{"formula": "orthorhombic AsHS2", "sg": "#33", "xc": "r²SCAN+rVV10 shifted to the HSE06 gap", "refractive index at 589 nm (along a)": 2.53, "refractive index at 589 nm (along b)": 2.73, "refractive index at 589 nm (along c)": 2.63}
{"formula": "orthorhombic CoNi2NaF8", "sg": "#65", "xc": "r²SCAN+U shifted to the HSE06 gap", "refractive index at 589 nm (along a)": 1.68, "refractive index at 589 nm (along b)": 1.60, "refractive index at 589 nm (along c)": 1.66}
{"formula": "C20H20N6NiO10", "sg": "P-1", "xc": "r²SCAN+rVV10 shifted to the HSE06 gap", "refractive index at 589 nm (at 29° from b)": 1.61, "refractive index at 589 nm (at 42° from c)": 1.88, "refractive index at 589 nm (at 50° from c)": 2.01}
{"formula": "orthorhombic bismuth(III) fluoride (BiF3)", "sg": "#44", "xc": "r²SCAN shifted to the HSE06 gap with spin–orbit coupling", "refractive index at 589 nm (along a)": 1.91, "refractive index at 589 nm (along b)": 1.88, "refractive index at 589 nm (along c)": 1.82, "measured": "BiF3 (phase not stated): refractive index = 1.64 (at 10000 nm), refractive index = 1.74 (at 589 nm)"}
{"formula": "monoclinic U2Cm3O10", "sg": "#8", "xc": "r²SCAN+U shifted to the HSE06 gap", "refractive index at 589 nm (along b)": 2.55, "refractive index at 589 nm (along a)": 2.62, "refractive index at 589 nm (perpendicular to the ab plane)": 2.66}
{"formula": "monoclinic RhGeTe", "sg": "#14", "xc": "r²SCAN shifted to the HSE06 gap", "refractive index at 589 nm (along b)": 4.68, "refractive index at 589 nm (at 29° from a)": 4.45, "refractive index at 589 nm (at 55° from c)": 5.37}
{"formula": "orthorhombic FeSe2O5", "sg": "#60", "xc": "r²SCAN+U shifted to the HSE06 gap", "refractive index at 589 nm (along a)": 2.08, "refractive index at 589 nm (along b)": 2.12, "refractive index at 589 nm (along c)": 2.00}
{"formula": "trigonal TaRuBaO6", "sg": "#149", "xc": "r²SCAN shifted to the HSE06 gap", "refractive index at 589 nm (across c)": 2.29, "refractive index at 589 nm (along c)": 2.08}
{"formula": "tetragonal copper(II) hexafluorozirconate (CuZrF6)", "sg": "#139", "xc": "r²SCAN shifted to the HSE06 gap", "refractive index at 589 nm (across c)": 1.43, "refractive index at 589 nm (along c)": 1.41}
{"formula": "tetragonal GaIn2As3", "sg": "#119", "xc": "r²SCAN+rVV10 shifted to the HSE06 gap", "refractive index at 589 nm (across c)": 3.91, "refractive index at 589 nm (along c)": 3.92}
{"formula": "monoclinic UHg2Tl2I6", "sg": "#12", "xc": "r²SCAN+rVV10 shifted to the HSE06 gap", "refractive index at 589 nm (at 16° from a)": 2.39, "refractive index at 589 nm (at 45° from c)": 2.72, "refractive index at 589 nm (along b)": 2.79}
{"formula": "tetragonal MgCs2GeTe4", "sg": "#121", "xc": "r²SCAN+rVV10 shifted to the HSE06 gap", "refractive index at 589 nm (across c)": 2.65, "refractive index at 589 nm (along c)": 2.87}
{"formula": "YBiO2Br2", "sg": "P4mm", "xc": "r²SCAN shifted to the HSE06 gap with spin–orbit coupling", "refractive index at 589 nm (across c)": 2.44, "refractive index at 589 nm (along c)": 2.27}
{"formula": "triclinic PdBr4Cl", "sg": "#2", "xc": "r²SCAN+rVV10 shifted to the HSE06 gap", "refractive index at 589 nm (at 38° from b)": 2.78, "refractive index at 589 nm (at 54° from a)": 3.13, "refractive index at 589 nm (at 35° from c)": 4.16}
{"formula": "rhombohedral CoMgY2O6", "sg": "#148", "xc": "r²SCAN+U shifted to the HSE06 gap", "refractive index at 589 nm (across c)": 2.43, "refractive index at 589 nm (along c)": 2.42}
{"formula": "monoclinic barium zinc divanadate (BaZnV2O7)", "sg": "#14", "xc": "r²SCAN shifted to the HSE06 gap", "refractive index at 589 nm (perpendicular to the ab plane)": 1.99, "refractive index at 589 nm (along b)": 2.07, "refractive index at 589 nm (along a)": 2.09}
{"formula": "BaCdPuO5", "sg": "C2/c", "xc": "r²SCAN shifted to the HSE06 gap", "refractive index at 589 nm (nearly perpendicular to the ac plane)": 2.09, "refractive index at 589 nm (at 31° from c)": 2.14, "refractive index at 589 nm (at 58° from a)": 2.40}
{"formula": "tetragonal U2LiNaS5", "sg": "#87", "xc": "r²SCAN shifted to the HSE06 gap", "refractive index at 589 nm (across c)": 3.06, "refractive index at 589 nm (along c)": 2.52}
{"formula": "orthorhombic CrCa2O4", "sg": "#33", "xc": "r²SCAN+U shifted to the HSE06 gap", "refractive index at 589 nm (along a)": 1.99, "refractive index at 589 nm (along b)": 1.99, "refractive index at 589 nm (along c)": 2.01}
{"formula": "Ba11W4O23", "sg": "P1", "xc": "r²SCAN shifted to the HSE06 gap", "refractive index at 589 nm (at 30° from a)": 2.04, "refractive index at 589 nm (at 39° from b)": 2.05, "refractive index at 589 nm (at 19° from c)": 2.06}
{"formula": "monoclinic SnMnS4", "sg": "#10", "xc": "r²SCAN+rVV10 shifted to the HSE06 gap", "refractive index at 589 nm (at 8° from c)": 3.68, "refractive index at 589 nm (along b)": 4.18, "refractive index at 589 nm (nearly perpendicular to the bc plane)": 4.28}
{"formula": "orthorhombic WSr3N4", "sg": "#31", "xc": "r²SCAN shifted to the HSE06 gap", "refractive index at 589 nm (along a)": 2.31, "refractive index at 589 nm (along b)": 2.32, "refractive index at 589 nm (along c)": 2.27}
{"formula": "monoclinic OsK2Rb2O4", "sg": "#12", "xc": "r²SCAN shifted to the HSE06 gap", "refractive index at 589 nm (at 30° from a)": 1.79, "refractive index at 589 nm (at 52° from c)": 2.00, "refractive index at 589 nm (at 29° from b)": 2.02}
{"formula": "K2UO3S", "sg": "Immm", "xc": "r²SCAN shifted to the HSE06 gap with spin–orbit coupling", "refractive index at 589 nm (along a)": 1.99, "refractive index at 589 nm (along b)": 2.20, "refractive index at 589 nm (along c)": 1.88}
{"formula": "tetragonal VCrAsO6", "sg": "#102", "xc": "r²SCAN+U shifted to the HSE06 gap", "refractive index at 589 nm (across c)": 2.49, "refractive index at 589 nm (along c)": 2.56}
{"formula": "monoclinic AlIn2SbSe6", "sg": "#15", "xc": "r²SCAN+rVV10 shifted to the HSE06 gap", "refractive index at 589 nm (perpendicular to the bc plane)": 2.89, "refractive index at 589 nm (along b)": 3.10, "refractive index at 589 nm (along c)": 3.34}
{"formula": "orthorhombic TaCuLi2S4", "sg": "#31", "xc": "r²SCAN shifted to the HSE06 gap", "refractive index at 589 nm (along a)": 2.81, "refractive index at 589 nm (along b)": 2.46, "refractive index at 589 nm (along c)": 2.76}
{"formula": "monoclinic C16H18", "sg": "#14", "xc": "r²SCAN+rVV10 shifted to the HSE06 gap", "refractive index at 589 nm (along b)": 1.70, "refractive index at 589 nm (at 33° from a)": 1.74, "refractive index at 589 nm (at 31° from c)": 1.92}
{"formula": "monoclinic CdPbSrO2Br2", "sg": "#8", "xc": "r²SCAN shifted to the HSE06 gap", "refractive index at 589 nm (at 43° from a)": 2.08, "refractive index at 589 nm (at 11° from c)": 2.13, "refractive index at 589 nm (along b)": 2.13}
{"formula": "tetragonal Zn2PbCaF8", "sg": "#82", "xc": "r²SCAN shifted to the HSE06 gap with spin–orbit coupling", "refractive index at 589 nm (across c)": 1.62, "refractive index at 589 nm (along c)": 1.61}
{"formula": "rhombohedral PdMn3O8", "sg": "#166", "xc": "r²SCAN+U+rVV10 shifted to the HSE06 gap", "refractive index at 589 nm (across c)": 2.92, "refractive index at 589 nm (along c)": 2.29}
{"formula": "monoclinic Sr4GeTeI2", "sg": "#10", "xc": "r²SCAN shifted to the HSE06 gap with spin–orbit coupling", "refractive index at 589 nm (at 15° from a)": 2.65, "refractive index at 589 nm (along b)": 2.49, "refractive index at 589 nm (at 34° from c)": 2.81}